Sc2FeC2 (space group C2/m) by r2SCAN meta-GGA -> formation energy -0.45 eV/atom
K2Cd2Ge2O7 (space group P-31m) by PBE0 -> formation energy -1.60 eV/atom
RbCdScTe3 (space group Cmcm) by r²SCAN+rVV10 -> formation energy -1.14 eV/atom
Mg2CdTe3 (space group Cc) by r²SCAN+rVV10 -> formation energy -0.86 eV/atom
Zr4AgIn3 (space group I4/mmm) by r2SCAN meta-GGA -> formation energy -0.33 eV/atom
V4As3 (space group C2/m) by r2SCAN meta-GGA -> formation energy -0.63 eV/atom
MgZn4O5 (space group P3m1) by r2SCAN meta-GGA -> formation energy -1.88 eV/atom
YAlGe (space group Cmcm) by r2SCAN meta-GGA -> formation energy -0.72 eV/atom
Lu4IrCd (space group F-43m) by r2SCAN meta-GGA -> formation energy -0.56 eV/atom
CaPrSi3 (space group Cmcm) by r2SCAN meta-GGA -> formation energy -0.61 eV/atom
Sc4SbS3 (space group P63/mmc) by r²SCAN+rVV10 -> formation energy -1.88 eV/atom
Ca4Bi2O9 (space group P-3c1) by HSE06 hybrid DFT -> formation energy -2.05 eV/atom